Calculations on interstitial He in Mo3Si [Pm-3n] (another low site, He next to 3 Mo and 1 Si, 1.66 Å from the nearest ideal Si site) with PBEsol on rescaled r²SCAN geometries (remark: not checked against measurements) yield a relative energy E_rel with respect to the site most favoured by r2SCAN (He with 3 Mo and 2 Si neighbours, no zero-point correction) of 0.26 eV. With HSE06 hybrid DFT, we obtain for Fe replacing Ti in anatase O₂Ti [I4₁/amd] (total magnetic moment 3 μB for q = +1 and 4 μB for q = 0) (remark: the same atoms are lower as another defect) a mass-weighted atomic displacement between the relaxed +1 and 0 charge states of 1.46 amu^½ Å and a ΔR_max between charge states +1 and 0 of 0.11 Å. Calculations on the antipolar Pbca phase of HfO₂ with 3.12% of anion sites occupied by N and 1.56% of O sites left vacant for charge compensation (in its most stable orientation for a coherent match to the (111) plane of the polar polymorph under -2% biaxial strain, Hf₃₂O₆₁N₂ supercell) with r²SCAN+rVV10 (remark: not checked against measurements) yield a ΔE relative to the polar Pca2_1 film of -16.7 meV per formula unit. Calculations on randomly placed Ga atoms on Si sites in TiSi2 [Fddd] (2.9 per 100 lattice sites, or 4% of the Si sites) with r²SCAN on PBEsol geometries yield an approximate Ti share of the projected DOS at the Fermi level of 82 %, an approximate Si share of the projected DOS at the Fermi level of 16 % and an approximate Ga share of the projected DOS at the Fermi level of 2 %. Calculations on O trapped at a vacancy of N in Nb2N [P-31m] (the lowest of the inequivalent N sites, O next to 6 Nb) with r²SCAN+rVV10 on rescaled r²SCAN geometries (remark: not checked against measurements; includes the vacancy's move to another kind of site) yield a vacancy trapping energy of interstitial oxygen neglecting zero-point energy (positive when trapping is favorable) of 1.75 eV and a trapping energy of interstitial oxygen at the vacancy (positive if trapping is favourable, including r2SCAN zero-point energy) of 1.74 eV. With ωB97M-V/C-PCM//B3LYP-D4, we obtain for Si–Si bond cleavage by water in the Si cluster model SiH(SiH₃)₂-SiH₃ in the aqueous phase (in neat water with 2 additional explicit waters, direct route without adduct formation) (remark: this method missed its lab check) a complexation free energy at 25 °C (reactant complex minus separated reactants) of 30.5 kJ/mol, a TS Gibbs energy relative to the separated reactants at 25 °C (Si-O formation, Si-Si rupture, H transfer) of 161.8 kJ/mol and a ΔG_PC relative to isolated reactants (T = 25 °C) of -30.5 kJ/mol. With r²SCAN with semicore states, we obtain for an O atom (bonded to 2 In and 2 Zn at 1.94 to 2.34 Å) in In-Zn-O in the amorphous phase (In:Zn at. ratio 1:2) (defect-free quenched configuration #6) (remark: such values missed their lab check; a learned potential made the glass) a ¹⁷O quadrupole coupling constant (C_Q) of -2.08 MHz. Calculations on an O atom (neighbours Ga at 1.83 Å (which has 4 O), Ga at 1.84 Å (4 O), In at 2.46 Å (6 O); 2.91 Å from the defect) at an O vacancy (charge +1; the missing O was bonded to 3 Ga; nearest metals Ga at 1.6 Å, Ga at 1.8 Å, Ga at 2.1 Å, In at 3.1 Å and Ga at 3.6 Å) in In-Ga-O in the amorphous phase (In:Ga at. ratio 1:2) with HSE06 on r²SCAN geometries (remark: a learned potential made the glass; it may ionize in a larger cell; this form is never the stable one in HSE06) yield a s-channel spin population in the atom's projector augmented-wave sphere of 0.007 electrons and a p-orbital spin population in the atom's PAW sphere of 0.051 electrons. Calculations on an O atom (bonded to 2 In and 2 Zn; to 1 In and 3 Zn without the defect; 2.90 Å from the defect) at interstitial H (charge -1; as H on metal; nearest metals Zn at 1.5 Å, Zn at 1.8 Å, Zn at 1.9 Å, Zn at 2.9 Å and Zn at 3.4 Å) in amorphous indium gallium zinc oxide with an atomic ratio of In:Ga:Zn = 2:1:3 with r2SCAN meta-GGA (remark: not checked against measurements; a learned potential made the glass; usually not the lowest form at this charge; includes a lasting rearrangement of the glass; without the cell's charged background, about 0.2 eV higher per unit of positive charge; with the core hole its sign may differ) yield an initial-state chemical shift of the O 1s binding energy from its mean in the defect-free film of -0.19 eV and an initial-state O 1s core-level binding energy shift relative to the same atom in the defect-free structure of 0.21 eV. Calculations on the gas-phase protolysis BBr(NH2)2 + NH3 → B(NH2)3 + HBr with CCSD(T)//ωB97X-D3(BJ) yield an enthalpy of reaction at 298 K of 9.6 kJ/mol. Calculations on Mn diffusion along the coincidence interface of Cu(111) with C-terminated 3C-SiC(-1-1-1) (near-coincidence 13:9 cell, rotated through 13.9°, SiC layer under -1.4% and -1.4% in-plane strain) with RPBE (remark: the same calculation in r2SCAN missed its lab check; an idealized interface) yield an energy barrier for migration along [1̄01] of the pair formed by Mn on a Cu site and a Cu vacancy of 0.66 eV and an energy barrier for migration along [12̄1] of the pair formed by Mn on a Cu site and a Cu vacancy of 0.66 eV. With r2SCAN meta-GGA, we obtain for Mg on B's site next to N on B's site in h-BN [P63/mmc] (at the measured lattice, charge -1) (remark: such values missed their lab check, which had only other elements) a B 1s binding energy shift relative to defect-free bulk in the initial-state approximation (single atom 4.1 Å from the defect centre) of -0.81 eV. With LAK on r²SCAN geometries, we obtain for a Ga atom (bonded to 4 O at 1.81 to 1.89 Å) in amorphous indium gallium zinc oxide with an atomic ratio of In:Ga:Zn = 3:2:1 (defect-free quenched configuration #8) (remark: such values missed their lab check; a learned potential made the glass) a C_Q(⁷¹Ga) of 14.3 MHz. With r²SCAN+rVV10, we obtain for the reaction O-H* + Ti(OMe)4 → O-Ti(OMe)3* + MeOH (first ligand exchange) on hydroxylated α-Al₂O₃(0001) surface with 15.3 nm⁻² of bridging OH (periodic cell with a 1.37 nm² cross section) a saddle-point distance R(H···O) of the bond formed in the reaction of 1.26 Å, a saddle-point distance R(Ti···O) of the bond formed in the reaction of 2.11 Å, a TS bond length of the scissile O-H bond of 1.14 Å, a TS bond length of the scissile Ti-O bond of 2.13 Å and a TS imaginary frequency (lower bound) of 476 cm-1. Calculations on a short-circuited MoN(0001)/Hf₀.₅Zr₀.₅O₂(001)/MoN(0001) capacitor with a polar Pca2_1 film and N-terminated electrodes (8 cation layers, ordered cation arrangement, NiAs-type MoN pseudomorphic to the film, single ferroelectric domain, abrupt junctions, P relative to centrosymmetric cubic fluorite) with PBEsol in Quantum ESPRESSO on r²SCAN+rVV10 geometries (remark: the same calculation in HSE06 missed its lab check; the electrode is strained by up to 8.1%; an electrode reconstructed) yield a hole barrier Φ_h at the interface with positive bound polarization charge of 1.24 eV. Calculations on Al on Si's site next to interstitial Li in α-quartz SiO2 [P3221] (in its lowest form at each charge) with DD-r²SCAN (remark: the supercell may bias an open shell's anisotropy; not checked against measurements) yield a change in formation energy per unit tensile biaxial strain in the (001) plane for charge state +1 with the Fermi level at the valence band maximum of -66 meV/%, a lowest slope of formation energy vs. tensile strain among defect orientations, uniaxial stress along [100], charge +1, Fermi level at the valence band maximum of -39 meV/% and an upper limit over orientations of the formation energy vs. tensile strain slope, uniaxial stress along [100], charge +1, Fermi energy at the valence band edge of -8 meV/%. Calculations on the reaction Ru(acac)3* + H* → Ru(acac)2* + Hacac* on Al-terminated RuAl(100) precovered with 11.2 H per nm² (1.61 nm² cell, Hacac: acetylacetone (enol), acac: acetylacetonate) with harmonic transition-state theory on RPBE//rev-vdW-DF2 (remark: the barrier may be far too high, as the path may not begin at the reactant's lowest pose; a lower path, on which other bonds change too, may exist; only an estimate, as no saddle converged; may be too fast, as any rise to the separated fragments isn't counted) yield a log10(k_f/s⁻¹) at 200 °C, per site at unit coverages of -18.1, a log10(k_f/s⁻¹) at 300 °C, per site at unit coverages of -12.6 and a log10(k_f/s⁻¹) at 400 °C, per site at unit coverages of -8.8. With DD-r²SCAN, we obtain for Ag replacing Al in 2H-AlN (total magnetic moment 2 μB for q = 0 and 1 μB for q = -1) (remark: from an extrapolated curve; such barriers missed their lab check, and real ones can be far lower) a classical activation energy for hole capture at charge -1, from the CC diagram of 1.42 eV. With rev-vdW-DF2, we obtain for an ordered monolayer of the thiol C4H10S (R-SH → RS* + H*, R = butyl, H* on a surface anion) on adsorbate-free rutile-type GeO₂(110) (surface density 3.74 molecules per nm², 2 in each cell) (remark: sensitive to the slab's thickness) a number of gauche defects in the chains of 0 per cell, an average number of bonds to the surface of 1 per molecule and an average S–Ge bond length (molecule–surface) of 2.34 Å. With HSE06 hybrid DFT, we obtain for arsenic replacing a dangling-bond silicon atom back-bonded to three carbon atoms close to the interface of SiO₂ with the polar surfaces of 4H-SiC (0.8 Å into the 4H-SiC from its (0001) silicon-face interface with SiO₂ (interface 1)) (remark: one site in one model) a net magnetic moment (spin only) in charge state +2 of 0.00 Bohr magnetons, a nearest-neighbour distance of the As atom (As–C), q = +2 of 1.861 Å and an IAO charge on the arsenic atom (q = +2) of 1.21 e. With r²SCAN with HSE06 band edges, we obtain for vanadium replacing Ti in tetragonal perovskite BaO₃Ti (under the most favourable growth conditions for the dopant, Δμ_V = -0.26 eV and Δμ_Ti = -2.13 eV relative to the elemental phases) (remark: the perfect host is probably unstable at 0 K; not checked against measurements) a formation energy at the VBM for charge state +1 of -1.97 eV, a formation energy at the VBM for charge state 0 of 0.33 eV, a formation energy at the VBM for charge state -1 of 2.90 eV, a formation energy at the VBM for charge state -2 of 5.74 eV and a defect formation enthalpy with the Fermi energy at midgap of -0.31 eV. With PBE0-D3(BJ)/SMD//B3LYP-D4, we obtain for Ge-Sn bond oxidation in an aqueous medium with H₂O₂ as the oxidizing agent (GeSn represented by a GeF₃-SnH₃ cluster) (1 M etchant, +3 explicit H2O, multi-step oxidation) (remark: this method missed its lab check) a Gibbs energy of the fourth transition state relative to the separated reactants (Ge-O forms and O-O breaks, 25 °C) of 89.9 kJ/mol. With rev-vdW-DF2, we obtain for Al(hfac)I2 adsorbed on Al/Cu-terminated η2-CuAl(001) (axes b < c < a) (hfac: hexafluoroacetylacetonate) a minimum bond length from adsorbed-species iodine to surface aluminum of 2.82 Å, a minimum bond length from adsorbed-species oxygen to surface aluminum of 1.96 Å, a minimum bond length from adsorbed-species carbon to surface aluminum of 2.22 Å, a longest Al-I bond length in the adsorbate of 2.60 Å, a longest Al-O bond length in the adsorbate of 1.85 Å and a longest O-C bond length in the adsorbate of 1.48 Å. Calculations on CH₂CH(ads) → C₂H₂(ads) + H(ads) on HfSi(210) (Si termination, b < c < a setting) with r²SCAN+rVV10//rev-vdW-DF2 (remark: the same calculation in rev-vdW-DF2 missed its lab check) yield an energy barrier for the surface reaction from the adsorbed initial state of 1.06 eV.